First-principles data

formula; symmetry; method; intensity reflection coefficient at 450 nm [%]; intensity reflection coefficient at 550 nm [%]; intensity reflection coefficient at 633 nm [%]; intensity reflection coefficient at 650 nm [%]
Rh2ZrGe; No. 63; DFT-r2SCAN; 48; 48; 49; 51
CaScAu2Ga2; No. 164; DFT-r2SCAN; 43; 51; 51; 50
AgSe2; No. 12; r²SCAN+rVV10; 26; 31; 44; 45
Y2AuGe; No. 38; DFT-r2SCAN; 49; 47; 51; 50
Sr2Pd15Au2; No. 166; DFT-r2SCAN; 52; 57; 61; 62
AA-stacked graphite (carbon); -; r²SCAN+rVV10; 22; 23; 23; 24
Zr3NbBi; No. 12; DFT-r2SCAN; 53; 53; 56; 56
Mg2Au3In; No. 123; DFT-r2SCAN; 84; 85; 85; 85